First-principles data

compound, system, theory, remark, result
SiHCl3 adsorbed on Ru/Si-terminated CsCl-type RuSi(110) precovered with 3.1 PF3 per nm², 0.97 nm² surface supercell, r²SCAN+rVV10//rev-vdW-DF2, the same calculation in rev-vdW-DF2 missed its lab check on clean surfaces, E_ads (negative if bound) -0.51 eV
N2H4 adsorbed on the Rh(211) surface with 1.7 preadsorbed Cp ligands per nm², 1.78 nm² surface supercell, RPBE//rev-vdW-DF2, the same calculation in rev-vdW-DF2 missed its lab check on clean surfaces; the search may have missed a lower arrangement of the layer, E_ads (negative if bound) -0.59 eV
H2O adsorbed on a Ru(0001) slab already carrying 3.1 Me-amd per nm², "1.59 nm² cell, Me-amd: N,N'-dimethylacetamidinate", rev-vdW-DF2, this method missed its lab check on clean surfaces, E_ads (negative if bound) -0.45 eV
RhF3 adsorbed on Al/Rh-terminated RhAl(110) precovered with 7.9 C per nm², 1.01 nm² cell, RPBE//rev-vdW-DF2, the same calculation in rev-vdW-DF2 missed its lab check on clean surfaces; the surface itself rearranges; a bond is so stretched that an adsorbate may be little more than its pieces; the layer rearranges into a lower form than its reference; an adsorbed state may be short-lived; may include a further rebuilding of the surface; the layer is metastable, E_ads (negative if bound) -7.52 eV
MoBr4 adsorbed on Si-terminated Mo5Si3(110), -, rev-vdW-DF2, "this method missed its lab check; some starts fell apart, so it may be short-lived", E_ads (negative if bound) -3.17 eV; formation energy E_f with respect to solid molybdenum and gaseous HBr and H2 -4.00 eV
Ni(iPr-amd)2 adsorbed on Ni/Si-terminated NiSi(111) precovered with 1.3 N(CH3)2 per nm², "1.54 nm² cell, iPr-amd: N,N'-diisopropylacetamidinate", rev-vdW-DF2, "this method missed its lab check on clean surfaces; the layer rearranges into a higher form than its reference, and a lower one may exist", E_ads (negative if bound) -2.91 eV; change in adsorption energy relative to the clean surface (positive = weaker binding) 0.65 eV
SiH3N(CH3)2 adsorbed on Cl-precovered (9.1 nm⁻²) Si-terminated NbSi2(10-12), 1.53 nm² surface supercell, r²SCAN+rVV10//rev-vdW-DF2, the same calculation in rev-vdW-DF2 missed its lab check on clean surfaces; the surface itself rearranges; an adsorbed state may be short-lived; the layer has a lower arrangement that the search missed; the search may have missed a lower arrangement of the layer; may include a further rebuilding of the surface, E_ads (negative if bound) -0.48 eV
"CH3-precovered (6.5 nm⁻²), Si-terminated TaSi2(10-12) with adsorbed TaBr5", 1.53 nm² surface supercell, optB88-vdW//rev-vdW-DF2, the same calculation in rev-vdW-DF2 missed its lab check on clean surfaces; the surface itself rearranges, E_ads (negative if bound) -0.90 eV
"aniline adsorbed on bare tetragonal SrTiO3(001), TiO2-ended", molecularly adsorbed at 0.83 per nm², ωB97M-V//r²SCAN+rVV10, the real surface's reconstruction is left out, adsorption energy E_ads (negative = exothermic) -1.64 eV
Al(C2H5)3 on Me-amd-precovered Al/Sc-terminated Al3Sc(111) (2.5 Me-amd/nm²), "2.03 nm² cell, Me-amd: N,N'-dimethylacetamidinate", RPBE//rev-vdW-DF2, "the same calculation in rev-vdW-DF2 missed its lab check on clean surfaces; the layer rearranges into a higher form than its reference, and a lower one may exist", E_ads (negative if bound) 1.01 eV
SiH3N(CH3)2 adsorbed on Ni-terminated δ-Ni2Si(100) (axes b < a < c) precovered with 2.9 CH2CHCH2 per nm², 1.05 nm² surface supercell, RPBE//rev-vdW-DF2, "the same calculation in rev-vdW-DF2 missed its lab check on clean surfaces; the layer rearranges into a higher form than its reference, and a lower one may exist; it may split as it lands", E_ads (negative if bound) -0.10 eV
"MoO2Cl2 on AlN(0001) covered by F at three-quarters of a monolayer, counted per top Al atom", molecularly adsorbed at 1.00 per nm², rev-vdW-DF2//r²SCAN+rVV10, not checked against measurements; the slab has an unscreened polarization field; a bond of the surface opens, adsorption energy E_ads (negative = exothermic) -2.59 eV
"AlEt3 adsorbed on Si(100)-(2×1), with one NH2 and one H on each dimer, and every NH2 on the same side of the row", molecularly adsorbed at 0.85 per nm², RPBE-D3//r²SCAN+rVV10, "not checked against measurements; counts from the monomer, though the vapour can be largely dimers", adsorption energy E_ads (negative = exothermic) -1.34 eV
"acetylacetone (enol) adsorbed on GaAs(100)-(2×2), ending in As dimers with one H each", molecularly adsorbed at 0.78 per nm², HSE06-D3//r²SCAN+rVV10, not checked against measurements, adsorption energy E_ads (negative = exothermic) -0.72 eV
H2 adsorbed on Al-terminated γ-TiAl(110) precovered with 4.4 N(CH3)2 per nm², 1.37 nm² surface supercell, optB88-vdW//rev-vdW-DF2, the same calculation in rev-vdW-DF2 missed its lab check on clean surfaces, E_ads (negative if bound) -0.11 eV; change in adsorption energy relative to the clean surface (positive = weaker binding) -0.05 eV
CH3CH(CH3)OH adsorbed on the (111) face of iridium with an existing adlayer of 1.9 EtCp/nm², 1.61 nm² surface supercell, optB88-vdW//rev-vdW-DF2, the same calculation in rev-vdW-DF2 missed its lab check on clean surfaces, E_ads (negative if bound) -0.83 eV